{"compound": "orthorhombic TiO(SO4)·H2O", "space_group": "P2_12_12_1, orthorhombic", "method": "r2SCAN+SOC", "spin splitting ΔE_VB [meV]": 0.00, "conduction-band spin splitting Δ_c [meV]": 6}
{"compound": "C14H14O2Se", "space_group": "P-1", "method": "r2SCAN+SOC", "spin splitting ΔE_VB [meV]": 0.00, "α (VB spin splitting) [eV Å]": 0.00, "conduction-band spin splitting Δ_c [meV]": 0.00, "SOC-induced spin-splitting parameter α (conduction band) [eV Å]": 0.00}
{"compound": "Mg3(SO4)2(OH)2", "space_group": "P43212", "method": "r2SCAN+SOC", "spin splitting ΔE_VB [meV]": 0.00, "conduction-band spin splitting Δ_c [meV]": 0.00}
{"compound": "Rb2AuH", "space_group": "Cmcm", "method": "r2SCAN+SOC", "spin splitting ΔE_VB [meV]": 0.00, "α (VB spin splitting) [eV Å]": 0.00, "conduction-band spin splitting Δ_c [meV]": 0.00, "SOC-induced spin-splitting parameter α (conduction band) [eV Å]": 0.00}
{"compound": "C16H17BrClNO2", "space_group": "P-1", "method": "r2SCAN+SOC", "spin splitting ΔE_VB [meV]": 0.00, "α (VB spin splitting) [eV Å]": 0.00, "conduction-band spin splitting Δ_c [meV]": 0.00, "SOC-induced spin-splitting parameter α (conduction band) [eV Å]": 0.00}
{"compound": "trigonal KTl3Cr2O8", "space_group": "P-3m1, trigonal", "method": "r2SCAN+SOC", "spin splitting ΔE_VB [meV]": 0.00, "α (VB spin splitting) [eV Å]": 0.00, "conduction-band spin splitting Δ_c [meV]": 0.00, "SOC-induced spin-splitting parameter α (conduction band) [eV Å]": 0.00}
{"compound": "monoclinic TlBeInF4", "space_group": "P2_1/m, monoclinic", "method": "r2SCAN+SOC", "spin splitting ΔE_VB [meV]": 0.00, "α (VB spin splitting) [eV Å]": 0.00, "conduction-band spin splitting Δ_c [meV]": 0.00, "SOC-induced spin-splitting parameter α (conduction band) [eV Å]": 0.00}
{"compound": "C9H8N2", "space_group": "Pc", "method": "r2SCAN+SOC", "spin splitting ΔE_VB [meV]": 0.00, "conduction-band spin splitting Δ_c [meV]": 0.00}
{"compound": "trigonal CdHfBr6", "space_group": "P-31c, trigonal", "method": "r2SCAN+SOC", "spin splitting ΔE_VB [meV]": 0.00, "α (VB spin splitting) [eV Å]": 0.00, "conduction-band spin splitting Δ_c [meV]": 0.00, "SOC-induced spin-splitting parameter α (conduction band) [eV Å]": 0.00}
{"compound": "monoclinic Ca2Mg3H10", "space_group": "C2/m, monoclinic", "method": "r2SCAN+SOC", "spin splitting ΔE_VB [meV]": 0.00, "α (VB spin splitting) [eV Å]": 0.00, "conduction-band spin splitting Δ_c [meV]": 0.00, "SOC-induced spin-splitting parameter α (conduction band) [eV Å]": 0.00}
{"compound": "monoclinic Li2CaThS4", "space_group": "P2/m, monoclinic", "method": "r2SCAN+SOC", "spin splitting ΔE_VB [meV]": 0.00, "α (VB spin splitting) [eV Å]": 0.00, "conduction-band spin splitting Δ_c [meV]": 0.00, "SOC-induced spin-splitting parameter α (conduction band) [eV Å]": 0.00}
{"compound": "monoclinic KBaCuH4", "space_group": "P2_1/m, monoclinic", "method": "r2SCAN+SOC", "spin splitting ΔE_VB [meV]": 0.00, "α (VB spin splitting) [eV Å]": 0.00, "conduction-band spin splitting Δ_c [meV]": 0.00, "SOC-induced spin-splitting parameter α (conduction band) [eV Å]": 0.00}
{"compound": "Ba5PtSe4", "space_group": "I4/mmm", "method": "r2SCAN+SOC", "spin splitting ΔE_VB [meV]": 0.00, "α (VB spin splitting) [eV Å]": 0.00, "conduction-band spin splitting Δ_c [meV]": 0.00, "SOC-induced spin-splitting parameter α (conduction band) [eV Å]": 0.00}
{"compound": "monoclinic K5NpS6", "space_group": "C2/m, monoclinic", "method": "r2SCAN+SOC", "spin splitting ΔE_VB [meV]": 0.00, "α (VB spin splitting) [eV Å]": 0.00, "conduction-band spin splitting Δ_c [meV]": 0.00, "SOC-induced spin-splitting parameter α (conduction band) [eV Å]": 0.00}
{"compound": "orthorhombic LaMgInSe3", "space_group": "Cmcm, orthorhombic", "method": "r2SCAN+SOC", "spin splitting ΔE_VB [meV]": 0.00, "α (VB spin splitting) [eV Å]": 0.00, "conduction-band spin splitting Δ_c [meV]": 0.00, "SOC-induced spin-splitting parameter α (conduction band) [eV Å]": 0.00}
{"compound": "trigonal CaRe2O8 (calcium perrhenate)", "space_group": "P-3m1, trigonal", "method": "r2SCAN+SOC", "spin splitting ΔE_VB [meV]": 0.00, "α (VB spin splitting) [eV Å]": 0.00, "conduction-band spin splitting Δ_c [meV]": 0.00, "SOC-induced spin-splitting parameter α (conduction band) [eV Å]": 0.00}
{"compound": "orthorhombic BaCdF4", "space_group": "Cmc2_1, orthorhombic", "method": "r2SCAN+SOC", "spin splitting ΔE_VB [meV]": 0.00, "conduction-band spin splitting Δ_c [meV]": 0.00}
{"compound": "rhombohedral CsRb2Cu3As2", "space_group": "R-3m, rhombohedral", "method": "r2SCAN+SOC", "spin splitting ΔE_VB [meV]": 0.00, "α (VB spin splitting) [eV Å]": 0.00, "conduction-band spin splitting Δ_c [meV]": 0.00, "SOC-induced spin-splitting parameter α (conduction band) [eV Å]": 0.00}
{"compound": "tetragonal AgAlGeS4", "space_group": "I-4, tetragonal", "method": "r2SCAN+SOC", "spin splitting ΔE_VB [meV]": 27, "conduction-band spin splitting Δ_c [meV]": 0.00}
{"compound": "triclinic C18H10Cl2N4O4", "space_group": "P-1, triclinic", "method": "r2SCAN+SOC", "spin splitting ΔE_VB [meV]": 0.00, "α (VB spin splitting) [eV Å]": 0.00, "conduction-band spin splitting Δ_c [meV]": 0.00, "SOC-induced spin-splitting parameter α (conduction band) [eV Å]": 0.00}
{"compound": "BaHI", "space_group": "P4/nmm", "method": "r2SCAN+SOC", "spin splitting ΔE_VB [meV]": 0.00, "α (VB spin splitting) [eV Å]": 0.00, "conduction-band spin splitting Δ_c [meV]": 0.00, "SOC-induced spin-splitting parameter α (conduction band) [eV Å]": 0.00}
{"compound": "K2PbZn2Se4", "space_group": "C2/m", "method": "r2SCAN+SOC", "spin splitting ΔE_VB [meV]": 0.00, "α (VB spin splitting) [eV Å]": 0.00, "conduction-band spin splitting Δ_c [meV]": 0.00, "SOC-induced spin-splitting parameter α (conduction band) [eV Å]": 0.00}
{"compound": "ZrOSe", "space_group": "P4/nmm", "method": "r2SCAN+SOC", "spin splitting ΔE_VB [meV]": 0.00, "α (VB spin splitting) [eV Å]": 0.00, "conduction-band spin splitting Δ_c [meV]": 0.00, "SOC-induced spin-splitting parameter α (conduction band) [eV Å]": 0.00}
{"compound": "rhombohedral RbNaGa2Cl8", "space_group": "R-3, rhombohedral", "method": "r2SCAN+SOC", "spin splitting ΔE_VB [meV]": 0.00, "α (VB spin splitting) [eV Å]": 0.00, "conduction-band spin splitting Δ_c [meV]": 0.00, "SOC-induced spin-splitting parameter α (conduction band) [eV Å]": 0.00}